compound  symmetry  system  experiment  theory  remark  CBM depth below vacuum [eV]
trigonal GaAlN2  P3m1  (11-20) face, 6.3 Å film  -  HSE06@PBE  -  3.33
1T-tin diselenide  -  two-dimensional structure, 4 layers  SnSe2 (P-3m1): electron affinity = 5.18 eV (n-type)  r²SCAN+rVV10  -  5.34
ZnAl2P2I2  -  two-dimensional structure  -  PBE  doubtful  3.33
GeSnO4  Cmmm  (010) surface, 9.8 Å film  -  PBE+D3(BJ)  -  6.11
tetragonal CdTeMoO6  P-421m  two-dimensional structure, 2 layers  -  optB88-vdW  -  5.18
Ga3AlAs4  Cm  (010) surface, 4.1 Å film  -  HSE06@PBE  -  3.44
In2TeSe  -  two-dimensional structure  -  r2SCAN  doubtful  4.07
orthorhombic Ta2O5 (tantalum pentoxide)  Cmmm  (010) face, 6.6 Å film  Ta2O5 (phase not stated): electron affinity = 3.2 eV  vdW-DF2  -  3.90
tetragonal LaSbTe  P4/nmm  (100) face, 4.4 Å film  -  PBE  -  4.72
corundum-type indium oxide  R-3c  (0001) face, 7.3 Å film  In2O3 (Ia-3): electron affinity = 4.5 eV  LDA  -  5.59
wurtzite AlN  P63mc  (10-10) surface, 13.5 Å film  AlN (P63mc): electron affinity = 1.9 eV  RPBE  -  2.78
H-LaBO3  P21/m  (010) surface, 7.7 Å film  -  r2SCAN  -  2.32
rhombohedral AgInS2 (silver indium sulfide)  R-3m  (11-20) face, 3.8 Å film  -  LDA  -  4.02
orthorhombic Ga2AlSbAs2  Imm2  (010) face, 8.3 Å film  -  PBE  -  3.85
monoclinic CrCl3 (chromium(III) chloride)  C2/m  two-dimensional structure, 1 layer  -  vdW-DF  -  5.17
rhombohedral MgHgS2  R3m  (11-20) face, 8.1 Å film  -  PBEsol+D3(BJ)  -  4.26